Within PBEsol, rhombohedral AlCu2Ag2 [R3m] (remark: doubtful: the k-mesh, or the interpolation on it, may be too coarse) is found to have a DOS near EF (about ±0.2 eV) of 0.274 states/eV per atom.